First-principles data

HSE06 hybrid DFT predicts that O vacancy with added S near the amorphous HfO2/amorphous In2O3 interface (0.6 Å into the amorphous In2O3 from interface 1) (remark: one site in one model; one charge is only metastable; the glass itself may hold the carrier; the passivant doesn't stay bonded at the defect; includes a wider rearrangement of the stack; this method missed its lab check) has an E(+4/+3) − E_V, with E_V of amorphous In2O3 of 2.85 eV.